We ran r2SCAN on Rb2ZrClI4Br (I4mm) (remark: doubtful: the cell and its end members may not have kept one structure) and found that its mixing enthalpy with respect to I4mm Rb₂ZrClBr₅ and I4mm Rb₂ZrClI₅ is -3.194 meV/atom. When Rb₂ZrClI₃Br₂ (#8) is calculated with PBEsol (remark: doubtful: the cell and its end members may not have kept one structure), the mixing enthalpy with respect to I4mm Rb₂ZrClBr₅ and I4mm Rb₂ZrClI₅ is -5.346 meV/atom.